DFT results

optB86b-vdW on r2SCAN geometries run on orthorhombic NiSi (space group No. 62), Pt_Si defect (remark: not checked against measurements; may not be converged with the cell's size) finished: solution energy (against bulk Pt and bulk Si) = 1.19 eV
RPBE on rescaled r2SCAN geometries run on cubic Ta (space group No. 229), one fluorine atom captured by a single vacancy, fluorine uptake from gaseous F₂ at a site bordered by 5 Ta, counting the cost of creating the vacancy (remark: not checked against measurements) finished: solution energy (without zero-point energy) = -0.08 eV, solution energy (with zero-point energy from r2SCAN) = -0.06 eV